Calculated properties

Sn3Si4 [No. 160]
functional: vdW-DF-cx
remark: doubtful
electronic DOS in a window of about ±0.4 eV centered on the Fermi energy: 0.173 states/eV per atom

Ti3ZrS7O [No. 8]
functional: revPBE
remark: doubtful
CBM effective mass: 1.98 m0

K2As2SnS6 [No. 147], silicon on the arsenic site (Si_As), 1 of 6 replaced
functional: GGA-PBEsol
lattice parameter a: 6.733 Å
unit-cell edge length c: 7.302 Å
average of the 3 shortest interatomic distances from the doping site: 2.056 Å
atomic volume change ΔΩ/Ω0: 3.012 %

Ga3TlAu2 [No. 42]
functional: PBE+D3(BJ)
remark: doubtful: it includes the strain energy of another functional's geometry
E_mix (ref. AuTl2 and AuGa2, both I4/mcm): 46.94 meV atom⁻¹

Fe5Co [Cmmm]
functional: GGA-PBE
volume per atom: 11 Å³/atom

ordered Zn0.5Cd0.5Ge0.5Si0.5O3 [No. 146]
functional: GGA-PBE
density: 5.820 g/cc
⟨dNN⟩: 1.880 Å
lattice parameter a: 5.008 Å
mean nearest-neighbour (NN) distance of cadmium for a coordination number of 3: 2.194 Å

MgCdS2 [R3m], (11-20) surface, 8.1 Å film
functional: r²SCAN
ionisation energy: 6.5 eV

AgSe [No. 216], neutral silver on the selenium site (Ag_Se), selenium-rich, 32 atoms/cell
functional: GGA-PBE
formation energy E_f: 0.4 eV

ordered InAs0.8Sb0.2 [No. 160]
functional: r²SCAN
E_f: -0.3 eV atom⁻¹

L12 Al3Sc, (1 1 1) surface plane, 7.1 Å slab
functional: GGA-PBE
electronic DOS in a window of about ±0.2 eV centered on the Fermi energy: 0.563 states/eV per atom

TaHfN2 [No. 187], selenium on the nitrogen site (Se_N), 1 of 18 replaced
functional: PET-MAD-S 1.6 (machine-learned potential)
substitutional energy: 5.4 eV

chalcopyrite BeSiAs2 [No. 122], (1 1 0) surface plane, 11.3 Å slab
functional: HSE06@PBE
computed band gap Eg: 1.1 eV

Ge4STe2Se [Pm]
functional: rVV10
mean nearest-neighbour (NN) distance of selenium for a coordination number of 3: 2.640 Å
mean nearest-neighbour (NN) distance of tellurium for a coordination number of 3: 2.821 Å

ZnCaPI [No. 160], neutral zinc vacancy (V_Zn), 28-atom supercell, referenced to the pure elements
functional: LDA
remark: doubtful: it includes the strain energy of another functional's geometry
formation energy E_f: 2.7 eV

LaCoSi [P4/nmm], (100) surface, 8.0 Å film
functional: MACE-MPA-0 (machine-learned potential)
surface energy per unit area: 1.1 J m-2

TaW [Cmmm], (100) surface, 14.4 Å film
functional: GGA-PBE
remark: doubtful: it includes the strain energy of another functional's geometry
surface energy per unit area: 3.5 J m-2

Al2InSc3Sb6 [No. 99], neutral aluminum on the indium site (Al_In), 48-atom supercell, referenced to the pure elements
functional: GGA-PBE
formation energy E_f: -0.2 eV

GaN [No. 119], germanium on the nitrogen site (Ge_N), biaxial ε∥ = -2.4% on (001), doping level 1/16
functional: GGA-PBEsol
remark: doubtful: the moment doesn't fit the electron count, so bands are partly filled on this k-mesh
computed largest gap near EF: 0.281 eV
computed gap between the highest occupied and lowest unoccupied levels: 0.000 eV
experiment: undoped GaN (2H, P63mc): band gap 3.4 eV

Sc2AsPO8 [No. 119]
functional: SevenNet-l3i5+D3(BJ) (machine-learned potential)
volume per atom: 11 Å³/atom

Fe2PCl [No. 99], 2D sheet, layer count 3
functional: r2SCAN+rVV10
remark: doubtful
cleavage energy Ecl: 0.5 J m-2

LuLaCO [No. 160]
functional: GGA-PBEsol
E_f: -1.6 eV atom⁻¹

ReNbGe4 [No. 12], (1 0 0) surface plane, 8.3 Å slab
functional: MACE-MPA-0 (machine-learned potential)
surface energy per unit area: 0.9 J m-2

TaFeS4 [No. 187], neutral iron vacancy (V_Fe), 24 atoms/cell
functional: PBE+D3(BJ)
electronic DOS in a window of about ±0.4 eV centered on the Fermi energy: 0.477 states/eV per atom
total spin magnetic moment of the cell: 0.001 Bohr magnetons
maximum atom-resolved spin moment: 0.000 Bohr magnetons

Ag3Pd [No. 187], (11-20) surface plane, 8.4 Å slab
functional: MACE-MPA-0 (machine-learned potential)
surface energy per unit area: 1.0 J m-2